Within r2SCAN, HfZr2TiN4 in C2 is found to have an atomic volume of 11.4 Å3/atom.

Within PBEsol, HfV3Pb2C2 in No. 156 is found to have an atomic volume of 14.9 Å3/atom.

Ca3HfSnO7 in No. 107 was studied in PBEsol, where its atomic volume equals 13.6 Å3/atom.

SrLa2TaO6 in No. 148 was studied in LAK (remark: doubtful: it includes the strain energy of another functional's geometry), where its E_form equals -3.37 eV/atom.

Within r2SCAN, CaYPd4Si2P2 in No. 99 (+1% uniaxial strain along [110]) is found to have an average lateral strain of -0.341 %.

Ba2SrAl2SnO9 in P-3m1 (+2.25% biaxial strain in the (0001) plane, other dimensions held) was studied in PBEsol, where its near-Fermi-level density of states (DOS, window half-width ≈ 0.4 eV) equals 0.708 states/eV per atom, its E_strain equals 12.55 meV atom⁻¹ and its mean in-plane normal stress in the tension-positive convention equals 7.379 GPa.

Within SevenNet-l3i5 (machine-learned potential), FeAl12 in No. 204 is found to have an atomic volume of 16.0 Å3/atom.

Within LDA, ZrMoSnS6 in No. 156 (remark: doubtful: it includes the strain energy of another functional's geometry) is found to have an E_form of -1.00 eV/atom.

Within SevenNet-0 (machine-learned potential), V3Ru2 in P4/mmm is found to have a compression modulus of 224 GPa.

Within r2SCAN, Ti4PbSn in No. 187 is found to have an atomic volume of 18.6 Å3/atom.

Zr6InBi in No. 200 was studied in HSE06, where its computed band gap E_g equals 0.00 eV.

Within PET-OMat-S (machine-learned potential), BaSrRhSn in No. 160 is found to have an E_form of -0.45 eV/atom.